Calculations on tetragonal Zr4Mo in I4/m, tetragonal with r2SCAN, for its lowest face yield a surface energy of 1.46 J/m² and a work function of 3.37 eV.
With r2SCAN, for its lowest face, we obtain for orthorhombic Cu3SeS2 in Imm2, orthorhombic a surface energy of 0.51 J/m² and a work function of 5.93 eV.